DFT results

When a free-standing (-101) film of 8 cation layers cut from monoclinic (P21/c) ZrO2 (with 1 × (O added as a peroxide) on each face per 35 Å² cell) is calculated with r²SCAN+rVV10 (remark: not checked against measurements), the surface formation energy (mean of both faces, relative to the crystal and free O2 at 0 K) is 1.73 J/m^2, the total energy referenced to the bulk monoclinic (P21/c) crystal and isolated O2 molecules at T = 0 K is 478.2 meV per cation, the E_ads per O bound as peroxide (vs. bare film + O2, negative if favorable) is 0.173 eV, the magnitude of the vacuum-level step across the film is 1.13 eV and the ionisation energy minus that of the adsorbate-free film (taken from the bulk valence band edge, mean of both sides) is 0.96 eV.
We ran r²SCAN on r²SCAN+rVV10 geometries on a (111) slab in vacuum with 5 cation layers cleaved from bulk cubic HfO2 (space group P-43m) (at -1.5% biaxial strain, bare, held to its symmetry) (remark: not checked against measurements; keeps its phase only while its symmetry is held) and found that its surface formation energy (mean of both faces, relative to the equally strained crystal) is 1.10 J/m^2, its energy difference ΔE relative to the undeformed monoclinic (P21/c) bulk crystal is 487.8 meV per cation and its vacuum level difference between the polar faces (positive minus negative) is -0.08 eV.
When a free-standing (001) film of 8 cation layers cut from tetragonal (P42/nmc) Hf0.5Zr0.5O2 (indexed on a 3.6 × 3.6 × 5.2 Å cell, Hf and Zr in alternate planes, bare) is calculated with PBEsol on r²SCAN+rVV10 geometries (remark: not checked against measurements), the surface formation energy (mean of both faces) is 1.40 J/m^2, the ΔE_tot w.r.t. the bulk P21/c phase is 386.1 meV per cation, the energy of the uncleaved crystal above the bulk monoclinic phase (space group P21/c) is 106.7 meV per cation and the magnitude of the vacuum-level step across the film is 0.00 eV.